Simulation summary

With BLYP, we obtain for the (110) surface plane of yttrium chromate(V) (No. 141) (10.0 Å film) (remark: doubtful: it includes the strain energy of another functional's geometry) an E_surf of 0.6 J m-2.
With PBEsol, we obtain for zirconium substituting for scandium (Zr_Sc) in Lu2ScAlO6 (No. 12) (1 in 4) a net μ_spin per cell of 0.926 μ_B and a largest single-site spin moment (m_max) of 0.228 μ_B.
Calculations on a neutral native gallium interstitial (Ga_i) in Zr4AuGa (No. 124) (24-atom cell) with r2SCAN+SOC yield a density of states N(E) averaged over approximately EF ± 0.4 eV of 0.919 states/eV per atom.
With HISS, we obtain for the (11-20) ScZrPSe surface (No. 160) (3.7 Å film) (remark: doubtful: it includes the strain energy of another functional's geometry) an E_surf of 1.2 J m-2.
With HSE06, we obtain for a neutral tellurium-site vacancy (V_Te) (next to 1 Cr and 3 Cu) in BaCuCrTe3 (No. 11) (24-atom cell, from the pure elements) (remark: doubtful: it includes the strain energy of another functional's geometry) an E_f of 2.8 eV.
With r2SCAN+D3(BJ), we obtain for I substituting for S (site 7 of 8) in TiSn3S8 (P3m1) (1 in 24) a lattice parameter a of 3.625 Å, a lattice parameter c of 24.03 Å, an average distance from the dopant site to its 3 nearest neighbors of 2.992 Å and a lattice volume change on a per-atom basis of 2.650 %.
With r2SCAN, we obtain for a (101)-oriented film of Ti3RuZn2 (about 9 Å thick ({310} on the underlying cubic axes)) a work function Φ of 3.8 eV.
With r2SCAN, we obtain for the (11-20) PdNi5 surface (No. 187) (3.8 Å film) a magnetization M of 0.7 μB/atom.
With r2SCAN, we obtain for BaSrNiSbO6 (No. 216) a ρ of 6.678 g cm⁻³, an average nearest-neighbour interatomic distance of 2.137 Å, a lattice parameter a of 7.930 Å, an average bond length from Ba to its 12 closest atoms of 2.804 Å and an average bond length from Sr to its 12 closest atoms of 2.804 Å.
With r2SCAN, we obtain for the (101) Fe2AlB2 surface (No. 127) (8.8 Å film) (remark: doubtful) an E_surf of 2.9 J m-2.
With PBEsol, we obtain for Si3Ge2Sn (No. 8) a mean atomic volume of 23 Å³ per atom.
Calculations on strontium pyrotantalate (No. 63) with SevenNet-l3i5 (machine-learned potential) yield an enthalpy of formation of -3.1 eV/atom.